{"formula": "Ni3Cu4", "sg": "C2/m", "case": "(001) face, 5.2 Å thin film", "xc": "r2SCAN meta-GGA", "⟨dNN⟩ [angstrom]": 2.372, "vertical distance between the film's topmost and bottommost nuclei [angstrom]": 4.559, "minimum atomic pair distance r_min [angstrom]": 2.333}
{"formula": "Y3Ni2Si2", "sg": "Immm", "case": "(100) surface, 10.0 Å film", "xc": "r2SCAN meta-GGA", "⟨dNN⟩ [angstrom]": 2.527, "vertical distance between the film's topmost and bottommost nuclei [angstrom]": 8.011, "minimum atomic pair distance r_min [angstrom]": 2.233}
{"formula": "Y4SeS2", "sg": "R-3m", "case": "(11-20) face, 3.8 Å thin film", "xc": "r2SCAN meta-GGA", "⟨dNN⟩ [angstrom]": 2.680, "vertical distance between the film's topmost and bottommost nuclei [angstrom]": 2.259, "minimum atomic pair distance r_min [angstrom]": 2.635}
{"formula": "nickel nitride (Ni3N)", "sg": "P6_322", "case": "(11-20) face, 9.1 Å thin film", "xc": "r2SCAN meta-GGA", "⟨dNN⟩ [angstrom]": 1.835, "vertical distance between the film's topmost and bottommost nuclei [angstrom]": 8.028, "minimum atomic pair distance r_min [angstrom]": 1.773}
{"formula": "Hf4GeC2Bi", "sg": "P-6m2", "case": "(11-20) face, 8.3 Å thin film", "xc": "r2SCAN meta-GGA", "⟨dNN⟩ [angstrom]": 2.368, "vertical distance between the film's topmost and bottommost nuclei [angstrom]": 7.971, "minimum atomic pair distance r_min [angstrom]": 2.127}
{"formula": "Fe2Co3", "case": "(0001) film, about 8 Å thick ({111} on the underlying cubic axes), with Mn for the outermost Co", "xc": "DFT (PBEsol)", "⟨dNN⟩ [angstrom]": 2.345, "geometric thickness (center to center of the outermost atoms) [angstrom]": 7.402, "separation between a replacement atom and the closest atom in the rest of the thin film [angstrom]": 2.510}
{"formula": "CuAl2Se4", "sg": "I-42m", "case": "(101) surface, 19.1 Å film", "xc": "r2SCAN meta-GGA", "⟨dNN⟩ [angstrom]": 2.368, "vertical distance between the film's topmost and bottommost nuclei [angstrom]": 18.56, "minimum atomic pair distance r_min [angstrom]": 2.279}
{"formula": "HfPtAl", "sg": "P-62m", "case": "(10-10) surface, 18.4 Å film", "xc": "r2SCAN meta-GGA", "⟨dNN⟩ [angstrom]": 2.644, "vertical distance between the film's topmost and bottommost nuclei [angstrom]": 16.71, "minimum atomic pair distance r_min [angstrom]": 2.550}
{"formula": "Sr3Pd2As3", "sg": "Cmcm", "case": "(001) face, 7.9 Å thin film", "xc": "r2SCAN meta-GGA", "⟨dNN⟩ [angstrom]": 2.743, "vertical distance between the film's topmost and bottommost nuclei [angstrom]": 6.148, "minimum atomic pair distance r_min [angstrom]": 2.489}
{"formula": "V2Ru", "sg": "Cmcm", "case": "(010) face, 12.6 Å thin film", "xc": "r2SCAN meta-GGA", "⟨dNN⟩ [angstrom]": 2.541, "vertical distance between the film's topmost and bottommost nuclei [angstrom]": 10.57, "minimum atomic pair distance r_min [angstrom]": 2.470}
{"formula": "calcium nitride (Ca3N2)", "sg": "P-3m1", "case": "(11-20) face, 7.7 Å thin film", "xc": "HSE06 hybrid DFT", "⟨dNN⟩ [angstrom]": 2.297, "vertical distance between the film's topmost and bottommost nuclei [angstrom]": 6.027, "minimum atomic pair distance r_min [angstrom]": 2.280}
{"formula": "Co3PtPd", "sg": "R3m", "case": "(11-20) face, 7.9 Å thin film", "xc": "DFT (PBEsol)", "⟨dNN⟩ [angstrom]": 2.425, "vertical distance between the film's topmost and bottommost nuclei [angstrom]": 6.729, "minimum atomic pair distance r_min [angstrom]": 2.285}
{"formula": "Pd2AuCu2", "sg": "C2/m", "case": "(001) face, 8.6 Å thin film", "xc": "r2SCAN meta-GGA", "⟨dNN⟩ [angstrom]": 2.559, "vertical distance between the film's topmost and bottommost nuclei [angstrom]": 7.457, "minimum atomic pair distance r_min [angstrom]": 2.544}
{"formula": "Cd3S2Te", "sg": "Imm2", "case": "(010) face, 19.3 Å thin film", "xc": "HSE06 hybrid DFT", "⟨dNN⟩ [angstrom]": 2.569, "vertical distance between the film's topmost and bottommost nuclei [angstrom]": 17.59, "minimum atomic pair distance r_min [angstrom]": 2.478}
{"formula": "Ba6NiAu", "sg": "P-31c", "case": "(11-20) face, 7.7 Å thin film", "xc": "r2SCAN meta-GGA", "⟨dNN⟩ [angstrom]": 3.036, "vertical distance between the film's topmost and bottommost nuclei [angstrom]": 7.017, "minimum atomic pair distance r_min [angstrom]": 2.763}
{"formula": "Ti3Zn2Ga", "sg": "Cmmm", "case": "(100) face, 5.9 Å thin film", "xc": "r2SCAN meta-GGA", "⟨dNN⟩ [angstrom]": 2.718, "vertical distance between the film's topmost and bottommost nuclei [angstrom]": 4.053, "minimum atomic pair distance r_min [angstrom]": 2.706}
{"formula": "BaCu2P2", "sg": "P4/nmm", "case": "(100) surface, 6.3 Å film", "xc": "r2SCAN meta-GGA", "⟨dNN⟩ [angstrom]": 2.540, "vertical distance between the film's topmost and bottommost nuclei [angstrom]": 4.631, "minimum atomic pair distance r_min [angstrom]": 2.353}
{"formula": "Ti2NbPd", "sg": "P4/mmm", "case": "(110) face, 9.0 Å thin film", "xc": "r2SCAN meta-GGA", "⟨dNN⟩ [angstrom]": 2.683, "vertical distance between the film's topmost and bottommost nuclei [angstrom]": 6.671, "minimum atomic pair distance r_min [angstrom]": 2.637}
{"formula": "Zr3Au3Cu2", "sg": "P-62m", "case": "(10-10) surface, 17.8 Å film", "xc": "r2SCAN meta-GGA", "⟨dNN⟩ [angstrom]": 2.647, "vertical distance between the film's topmost and bottommost nuclei [angstrom]": 16.37, "minimum atomic pair distance r_min [angstrom]": 2.530}
{"formula": "Ta10W", "sg": "C2/m", "case": "(001) surface, 18.5 Å film", "xc": "r2SCAN meta-GGA", "⟨dNN⟩ [angstrom]": 2.753, "vertical distance between the film's topmost and bottommost nuclei [angstrom]": 17.33, "minimum atomic pair distance r_min [angstrom]": 2.552}
{"formula": "MgZn2S2Te", "sg": "Imm2", "case": "(100) surface, 4.0 Å film", "xc": "HSE06 hybrid DFT", "⟨dNN⟩ [angstrom]": 2.323, "vertical distance between the film's topmost and bottommost nuclei [angstrom]": 4.782, "minimum atomic pair distance r_min [angstrom]": 2.250}
{"formula": "MnAuO3", "sg": "P21/m", "case": "(100) surface, 4.4 Å film", "xc": "r2SCAN meta-GGA", "remark": "not the ground state", "⟨dNN⟩ [angstrom]": 1.947, "vertical distance between the film's topmost and bottommost nuclei [angstrom]": 2.286, "minimum atomic pair distance r_min [angstrom]": 1.921}
{"formula": "Pd5Te", "sg": "C2/m", "case": "(110) face, 9.2 Å thin film", "xc": "r2SCAN meta-GGA", "⟨dNN⟩ [angstrom]": 2.611, "vertical distance between the film's topmost and bottommost nuclei [angstrom]": 7.287, "minimum atomic pair distance r_min [angstrom]": 2.558}
{"formula": "CaPdBi", "sg": "F-43m", "case": "(110) face, 7.1 Å thin film", "xc": "r2SCAN meta-GGA", "⟨dNN⟩ [angstrom]": 2.818, "vertical distance between the film's topmost and bottommost nuclei [angstrom]": 4.829, "minimum atomic pair distance r_min [angstrom]": 2.751}